GGA-PBEsol run on monoclinic FeSc₄Te [C2/c], (0 0 1) surface plane, d_slab = 10.1 Å finished: E_vac − E_F = 3.22 eV